The reaction PH3(g) → PH2* + H* (dissociative adsorption) at the two atoms of one dimer (bare Si and bare Si) on clean Si(001)-(2×1) (2.36 nm² cell) was studied in rev-vdW-DF2//r²SCAN+rVV10 (remark: not checked against measurements), where its adsorption energy before reaction (negative if bound) equals -1.14 eV and its reaction energy (from the separated reactants to the product) equals -2.14 eV.
The etch step (*O)3SiCl + HCl(g) → (*O)2SiCl2 + *OH (HCl breaking the Si-O back bond) on α-cristobalite SiO2 cut along the (101) plane and hydroxylated to 4.9 Q³ Si–OH groups per nm² (1.63 nm² cell) was studied in rev-vdW-DF2//r²SCAN+rVV10 (remark: not checked against measurements), where its adsorption energy before reaction (negative if bound) equals -0.32 eV, its reaction energy (from the separated reactants to the product) equals 0.92 eV and its reaction energy (from the separated reactants to the product, at the best site found) equals 0.11 eV.